Simulation summary

Q: What does r2SCAN give for As substituting for Al at the I2 intrinsic stacking fault on (0001) in AlN [P6₃mc] (charge state 0) (remark: not checked against measurements; a lower structure may be missing)?
A: The E_seg at the site nearest the fault plane, negative for binding is -0.439 eV and the Δγ per 1% of sites (dilute random solution estimate) is -3.3 mJ/m².